Q: What does r2SCAN give for NbHfSi₂O₇ [No. 5]?
A: The avg. NN distance at the Nb site (6 neighbors) is 2.179 Å.

Q: What does HSE06 give for lithium orthoniobate [No. 12]?
A: The avg. NN distance at the Nb site (6 neighbors) is 1.986 Å.

Q: What does PBEsol give for NbCa₂O₃ [No. 12]?
A: The avg. NN distance at the Nb site (6 neighbors) is 2.271 Å.

Task: estimate the rVV10 result for Pt₂NbSe₄Te₂ [No. 12].
Answer: avg. NN distance at the Nb site (6 neighbors) 2.704 Å

Q: What does r2SCAN give for Ca3NbO4 [P2/c]?
A: The avg. NN distance at the Nb site (6 neighbors) is 2.302 Å.

Task: estimate the r2SCAN result for ordered CaAl₀.₅Ga₀.₅NbO₅ [No. 5].
Answer: avg. NN distance at the Nb site (6 neighbors) 1.980 Å

Task: estimate the r2SCAN+rVV10 result for Nb₂HfSe₅Te [No. 8].
Answer: avg. NN distance at the Nb site (6 neighbors) 2.653 Å

Task: estimate the PBEsol result for NbW₂C₂Si [No. 8].
Answer: avg. NN distance at the Nb site (6 neighbors) 2.381 Å